optB88-vdW on rev-vdW-DF2 geometries run on bare α-Al₂O₃(0001) slab, ordered monolayer of the carboxylic acid C7H5F9O2 (R-COOH → RCOO* + H*, R = 1H,1H,2H,2H-perfluorohexyl, H* on a surface anion) (remark: this kind of calculation missed its lab check; at one density or more, includes a rearrangement of the surface; at one density or more, a surface atom has sunk, which raises the work function, and another form may be as low) finished: most stable coverage by energy per molecule (among 2.04, 2.56 and 3.41) = 2.04 molecules/nm²